crystal	symmetry	case	theory	remark	result
ScNb$_{2}$B$_{6}$	P$\bar{3}$1m	point defect V$_{\mathrm{B}}$[0], supercell size: 54 atoms	DFT (r2SCAN)	-	average DOS within approximately ±0.4 eV of the Fermi level 0.185 states/eV per atom
Fe$_{5}$Rh	C2/m	(100) surface plane, 4.3 Å thick film	MACE-MPA-0 (machine-learned potential)	-	surface energy σ 2.46 J m⁻²
monoclinic double perovskite strontium cobalt tungstate	-	neutral Co vacancy defect, 40-atom cell, from the pure elements	DFT (r2SCAN)	doubtful: the cell isn't fully relaxed	E$_{f}$ 3.15 eV
Ag4Al3	P1	neutral B interstitial, 28-atom cell	DFT (PBEsol)	-	average DOS within approximately ±0.4 eV of the Fermi level 0.281 states/eV per atom
Nb$_{2}$W$_{2}$MoC$_{5}$	P3m1	point defect V$_{\mathrm{W}}$[0] (site 1 of 2), 40-atom simulation cell, with respect to the elemental phases	DFT (PBEsol)	-	E$_{f}$ 6.23 eV
Ta4NiP	P4/mcc	(101) surface, 7.6 Å film	optB86b-vdW	-	calculated band gap E$_{g}$ 0.00 eV
MgCu2-type LaAl$_{2}$	-	point defect Sn$_{\mathrm{Al}}$, 1 out of 32	DFT (PBEsol)	-	ΔE$_{sub}$ -0.26 eV
Sc$_{3}$BiS$_{6}$	P2$_{1}$/m	(010) surface plane, 7.5 Å thick film	DFT (LDA)	-	surface energy σ 0.87 J m⁻²
CaY$_{2}$O$_{2}$	I4/mmm	-	SevenNet-0 (machine-learned potential)	doubtful: it relaxed to a cell whose proportions differ from the given one's by over 8%	elastic modulus C$_{44}$ 12.04 GPa; polycrystalline Poisson's ratio ν (Hill average) 0.350; aggregate compressional wave velocity V$_{P}$ 4.413 km/s; isotropic aggregate V$_{S}$ 2.122 km/s; Debye temperature Θ$_{D}$ from the average sound velocity 244.2 K
LaBiRu2O6	R3	Ge substituting for Bi, 1 in 4	optB88-vdW	doubtful: the average over energy may be far from the value at the Fermi level itself, and can even change the other way	average DOS within approximately ±0.4 eV of the Fermi level 0.743 states/eV per atom
HfVO4	Pmmm	-	MACE-MPA-0 (machine-learned potential)	-	volume per atom 11.6 Å^3/atom
monoclinic Zr₃SOSe₃Te	Cm, No. 8	-	MS-B86bl	-	average DOS within approximately ±0.4 eV of the Fermi level 0.152 states/eV per atom
r-TiAl$_{2}$	-	point defect Sb$_{\mathrm{Ti}}$, 1 out of 8	DFT (PBEsol)	-	ΔE$_{sub}$ 2.49 eV
Mg$_{2}$Ag$_{3}$PdZn$_{2}$	Fmmm	-	SG4	-	volume per atom 15.8 Å^3/atom
Sr$_{2}$Zn$_{3}$Ga$_{5}$	P$\bar{4}$m2	point defect V$_{\mathrm{Ga}}$[0] (site 4 of 4), 30-atom simulation cell, with respect to the elemental phases	DFT (PBEsol)	-	E$_{f}$ 1.22 eV
Sc6IrSe2	P-62m	-	DFT (PBEsol)	-	volume per atom 19.4 Å^3/atom
ScNi$_{4}$Cu	F$\bar{4}$3m	-	optB88-vdW	-	average DOS within approximately ±0.4 eV of the Fermi level 0.955 states/eV per atom
ordered In$_{0.5}$Al$_{0.5}$Se	P$\bar{1}$	-	hybrid DFT (HSE06)	-	CBM effective mass 0.26 m0
CaRh6Ge3Sb	P-6m2	neutral Rh vacancy (11-fold site), 33-atom cell, from the pure elements	optB88-vdW	doubtful: it includes the strain energy of another functional's geometry	E$_{f}$ 0.94 eV
TaWSe$_{4}$	P$\bar{6}$m2	point defect Sb$_{\mathrm{W}}$, 1 out of 4	DFT (PBEsol)	doubtful: it includes the strain energy of another functional's geometry	ΔE$_{sub}$ 3.70 eV
Y4InGa3Al8	I4/mmm	-	DFT (r2SCAN)	-	average DOS within approximately ±0.4 eV of the Fermi level 0.319 states/eV per atom; excess enthalpy over a mechanical mixture of P4/mmm YGaAl$_{2}$ and P4/mmm YInAl$_{2}$ 3.033 meV/atom
LaY$_{3}$Zn$_{3}$Ga	R3m	-	DFT (PBEsol)	-	aggregate compressional wave velocity V$_{P}$ 4.150 km/s; isotropic aggregate V$_{S}$ 2.285 km/s; Debye temperature Θ$_{D}$ from the average sound velocity 267.7 K
TiPd8	I4/mmm	(001) surface, 3.9 Å film	BLYP	doubtful: it includes the strain energy of another functional's geometry	surface energy σ 1.11 J m⁻²
Y$_{3}$Rh$_{2}$AuIn$_{3}$	P$\bar{6}$2m	-	PET-MAD-S 1.6 (machine-learned potential)	-	E$_{form}$ -0.83 eV atom⁻¹
GaBPSb	Cm	point defect V$_{\mathrm{Sb}}$[0] (site 2 of 3), 24-atom simulation cell, with respect to the elemental phases	MACE-MPA-0 (machine-learned potential)	-	E$_{f}$ 1.01 eV
CaLaCuGa	-	(110) surface slab, thickness ≈ 10 Å, Sr substituted for the outermost Ca	DFT (PBEsol)	-	avg. NN distance r$_{NN}$ 2.932 Å; out-of-plane distance between the outermost atoms 8.731 Å; nearest-neighbor distance between a substituted site and the rest of the film 3.149 Å
Hf$_{3}$Mn$_{2}$Pd	P4/mmm	-	DFT (PBEsol)	-	calculated band gap E$_{g}$ 0.00 eV
Mn$_{3}$N$_{2}$	I4/mmm	point defect F$_{\mathrm{N}}$, 1 out of 16	HSE03	-	total spin moment per cell 0.413 μ_B; largest local spin magnetic moment μ$_{spin}$ 3.680 μ_B
KCuTe	P63/mmc	Zn substituting for Cu, 1 in 8	DFT (r2SCAN)	-	a 4.453 Å; c-axis lattice parameter 10.18 Å; ⟨d$_{NN}$⟩ (dopant site, 3-fold coordination) 2.643 Å; relative change in mean atomic volume 1.722 %
CoMg$_{4}$	Pm$\bar{3}$m	-	hybrid DFT (HSE06)	-	E$_{form}$ 0.44 eV atom⁻¹
TaRh$_{2}$	Cmcm	-	r2SCAN+D3(BJ)-ATM+SOC	-	volume per atom 14.9 Å^3/atom
K$_{2}$FeGeTe$_{4}$	I$\bar{4}$2m	point defect Ag$_{\mathrm{Fe}}$, 1 out of 4	DFT (r2SCAN)	-	total spin moment per cell 13 μ_B; largest local spin magnetic moment μ$_{spin}$ 3.612 μ_B